Simulation summary

| Formula | Symmetry | Functional | Result |
|---|---|---|---|
| C10H15LiO2S | P-1, triclinic | r²SCAN+rVV10 | electron density of states mass 9.6 m_e; effective density of conduction states at 300 K 7.4e+20 per cm³; distance to the next conduction band 0.13 eV; hole mass 41 m_e; hole density of states mass 18 m_e; effective density of valence states at 300 K 1.9e+21 per cm³ |
| KCaNdCl6 | P-31c, trigonal | r²SCAN+rVV10 | electron density of states mass 8.1 m_e; effective density of conduction states at 300 K 5.8e+20 per cm³; distance to the next conduction band 0.00 eV; hole mass 4.2 m_e; hole density of states mass 8.0 m_e; effective density of valence states at 300 K 5.7e+20 per cm³ |
| C32H28Br2N8O2 | P-1, triclinic | r²SCAN+rVV10 | electron density of states mass 5.1 m_e; effective density of conduction states at 300 K 2.9e+20 per cm³; distance to the next conduction band 0.02 eV; hole mass 24 m_e; hole density of states mass 15 m_e; effective density of valence states at 300 K 1.4e+21 per cm³ |
| Sr3SnH2 | Cmcm, orthorhombic | r²SCAN+rVV10 | electron density of states mass 0.33 m_e; effective density of conduction states at 300 K 4.7e+18 per cm³; distance to the next conduction band 0.65 eV; hole mass 0.76 m_e; hole density of states mass 1.3 m_e; effective density of valence states at 300 K 3.5e+19 per cm³ |
| Ba2PaP3 | C2/m, monoclinic | r²SCAN+rVV10 | electron density of states mass 0.74 m_e; effective density of conduction states at 300 K 1.6e+19 per cm³; distance to the next conduction band 0.33 eV; hole mass 1.1 m_e; hole density of states mass 1.6 m_e; effective density of valence states at 300 K 4.9e+19 per cm³ |
| NaLiWF6 | C2/c | r²SCAN+U | electron density of states mass 17 m_e; effective density of conduction states at 300 K 1.7e+21 per cm³; distance to the next conduction band of its spin 0.00 eV; distance to the conduction bottom of the other spin 1.01 eV; hole mass 20 m_e; hole density of states mass 11 m_e |
| CsTlCuCl6 | C2, monoclinic | r²SCAN+rVV10 | electron density of states mass 6.7 m_e; effective density of conduction states at 300 K 4.3e+20 per cm³; distance to the next conduction band of its spin 1.01 eV; distance to the conduction bottom of the other spin 0.94 eV; hole mass 4.9 m_e; hole density of states mass 4.0 m_e |
| La2CuFeO6 | C2/m | r²SCAN+U | electron density of states mass 1.2 m_e; effective density of conduction states at 300 K 3.4e+19 per cm³; distance to the next conduction band of its spin 1.29 eV; distance to the conduction bottom of the other spin 1.74 eV; hole mass 0.51 m_e; hole density of states mass 0.76 m_e |
| LiTl2GaF6 | Fm-3m | r2SCAN meta-GGA | electron density of states mass 1.2 m_e; effective density of conduction states at 300 K 3.3e+19 per cm³; distance to the next conduction band 1.23 eV; hole mass 2.0 m_e; hole density of states mass 10 m_e; effective density of valence states at 300 K 8e+20 per cm³ |
| Eu2GeMoO8 | I-4 | r2SCAN meta-GGA | electron density of states mass 5.5 m_e; effective density of conduction states at 300 K 3.2e+20 per cm³; distance to the next conduction band of its spin 0.04 eV; distance to the conduction bottom of the other spin 2.31 eV; hole mass 5.1 m_e; hole density of states mass 7.5 m_e |
| Sr4Se3S | P4/mmm | r²SCAN+rVV10 | electron density of states mass 0.91 m_e; effective density of conduction states at 300 K 2.2e+19 per cm³; distance to the next conduction band 0.00 eV; hole mass 0.83 m_e; hole density of states mass 1.5 m_e; effective density of valence states at 300 K 4.7e+19 per cm³ |
| NaBa3Y3Si6O20 | Ama2, orthorhombic | r2SCAN meta-GGA | electron density of states mass 0.52 m_e; effective density of conduction states at 300 K 9.4e+18 per cm³; distance to the next conduction band 0.35 eV; hole mass 17 m_e; hole density of states mass 10 m_e; effective density of valence states at 300 K 8.4e+20 per cm³ |
| SrLaCuTe3 | Cmcm, orthorhombic | r²SCAN+rVV10 | electron density of states mass 0.77 m_e; effective density of conduction states at 300 K 1.7e+19 per cm³; distance to the next conduction band 0.21 eV; hole mass 0.97 m_e; hole density of states mass 1.3 m_e; effective density of valence states at 300 K 3.9e+19 per cm³ |
| CsCoScSe3 | Cmcm | r²SCAN+rVV10 | electron density of states mass 5.8 m_e; effective density of conduction states at 300 K 3.5e+20 per cm³; distance to the next conduction band of its spin 0.00 eV; hole mass 0.79 m_e; hole density of states mass 1.9 m_e; effective density of valence states at 300 K 6.4e+19 per cm³ |
| SnCO3 | Pnma, orthorhombic | r²SCAN+rVV10 | electron density of states mass 2.1 m_e; effective density of conduction states at 300 K 7.7e+19 per cm³; distance to the next conduction band 0.33 eV; hole mass 1.7 m_e; hole density of states mass 4.3 m_e; effective density of valence states at 300 K 2.3e+20 per cm³ |
| Rb2KCaF5 | P4/mmm, tetragonal | r2SCAN meta-GGA | electron density of states mass 0.59 m_e; effective density of conduction states at 300 K 1.2e+19 per cm³; distance to the next conduction band 1.53 eV; hole density of states mass 31 m_e; effective density of valence states at 300 K 4.2e+21 per cm³; distance to the next valence band 0.00 eV |
| MgMnV4O12 | P1, triclinic | r²SCAN+U | electron density of states mass 6.1 m_e; effective density of conduction states at 300 K 3.8e+20 per cm³; distance to the next conduction band of its spin 0.07 eV; distance to the conduction bottom of the other spin 0.30 eV; hole mass 3.7 m_e; hole density of states mass 3.8 m_e |
| CdUTiO6 | P-31c, trigonal | r2SCAN meta-GGA | electron density of states mass 18 m_e; effective density of conduction states at 300 K 1.9e+21 per cm³; distance to the next conduction band 0.00 eV; hole mass 1.7 m_e; hole density of states mass 5.2 m_e; effective density of valence states at 300 K 3e+20 per cm³ |
| Fr2NaNdBr6 | Fm-3m, cubic | r²SCAN+rVV10 | electron density of states mass 4.2 m_e; effective density of conduction states at 300 K 2.1e+20 per cm³; distance to the next conduction band 0.00 eV; hole mass 1.9 m_e; hole density of states mass 7.6 m_e; effective density of valence states at 300 K 5.3e+20 per cm³ |
| Cs3Sr2Br7 | I4/mmm, tetragonal | r²SCAN+rVV10 | electron density of states mass 0.39 m_e; effective density of conduction states at 300 K 6e+18 per cm³; distance to the next conduction band 0.46 eV; hole mass 4.8 m_e; hole density of states mass 6.0 m_e; effective density of valence states at 300 K 3.7e+20 per cm³ |
| ZrTi2Ni4Sb4 | I-42m | r2SCAN meta-GGA | electron density of states mass 2.9 m_e; effective density of conduction states at 300 K 1.3e+20 per cm³; distance to the next conduction band 0.00 eV; hole mass 1.2 m_e; hole density of states mass 6.3 m_e; effective density of valence states at 300 K 4e+20 per cm³ |
| Na5LiCo2(CO3)2(PO4)2 | P1 | r²SCAN+U | electron density of states mass 24 m_e; effective density of conduction states at 300 K 2.9e+21 per cm³; distance to the next conduction band of its spin 0.20 eV; hole density of states mass 18 m_e; effective density of valence states at 300 K 1.9e+21 per cm³; distance to the next valence band of its spin 0.12 eV |
| C6H34B20N2O2 | P-1 | r²SCAN+rVV10 | electron density of states mass 13 m_e; effective density of conduction states at 300 K 1.2e+21 per cm³; distance to the next conduction band 0.93 eV; hole mass 19 m_e; hole density of states mass 10 m_e; effective density of valence states at 300 K 8.2e+20 per cm³ |
| CoMn3O8 | R-3m | r²SCAN+U | electron density of states mass 2.2 m_e; effective density of conduction states at 300 K 8.3e+19 per cm³; distance to the next conduction band of its spin 0.84 eV; distance to the conduction bottom of the other spin 0.26 eV; hole mass 6.3 m_e; hole density of states mass 14 m_e |
| Cs2MnCl5 | I4mm, tetragonal | r²SCAN+U+rVV10 | electron density of states mass 4.0 m_e; effective density of conduction states at 300 K 2e+20 per cm³; distance to the next conduction band of its spin 4.15 eV; distance to the conduction bottom of the other spin 2.45 eV; hole mass 2.1 m_e; hole density of states mass 1.3 m_e |
| Rb2AgBiCl6 | I4/m | r²SCAN+rVV10 | electron density of states mass 1.4 m_e; effective density of conduction states at 300 K 4.1e+19 per cm³; distance to the next conduction band 1.29 eV; hole mass 0.59 m_e; hole density of states mass 1.2 m_e; effective density of valence states at 300 K 3.2e+19 per cm³ |
| LiSnSbCl6 | P312, trigonal | r²SCAN+rVV10 | electron density of states mass 1.9 m_e; effective density of conduction states at 300 K 6.5e+19 per cm³; distance to the next conduction band 0.00 eV; hole mass 1.1 m_e; hole density of states mass 1.1 m_e; effective density of valence states at 300 K 2.9e+19 per cm³ |
| BaScO2F | P4/mmm, tetragonal | r2SCAN meta-GGA | electron density of states mass 1.8 m_e; effective density of conduction states at 300 K 5.9e+19 per cm³; distance to the next conduction band 0.00 eV; hole mass 1.5 m_e; hole density of states mass 2.7 m_e; effective density of valence states at 300 K 1.1e+20 per cm³ |
| SrSnO3 | C222_1, orthorhombic | r2SCAN meta-GGA | electron density of states mass 0.34 m_e; effective density of conduction states at 300 K 4.9e+18 per cm³; distance to the next conduction band 1.44 eV; hole mass 4.8 m_e; hole density of states mass 7.2 m_e; effective density of valence states at 300 K 4.9e+20 per cm³ |
| ordered Sn0.875Ge0.125O2 | Immm, orthorhombic | r2SCAN meta-GGA | electron density of states mass 0.22 m_e; effective density of conduction states at 300 K 2.6e+18 per cm³; distance to the next conduction band 3.69 eV; hole mass 1.6 m_e; hole density of states mass 1.6 m_e; effective density of valence states at 300 K 4.9e+19 per cm³ |
| LiIO4 | P2_1/c, monoclinic | r2SCAN meta-GGA | electron density of states mass 0.71 m_e; effective density of conduction states at 300 K 1.5e+19 per cm³; distance to the next conduction band 0.79 eV; hole mass 6.5 m_e; hole density of states mass 6.6 m_e; effective density of valence states at 300 K 4.3e+20 per cm³ |
| Cs2RbAmF6 | R-3m | r2SCAN meta-GGA | electron density of states mass 17 m_e; effective density of conduction states at 300 K 1.8e+21 per cm³; distance to the next conduction band of its spin 1.51 eV; distance to the conduction bottom of the other spin 1.66 eV; hole density of states mass 32 m_e; effective density of valence states at 300 K 4.6e+21 per cm³ |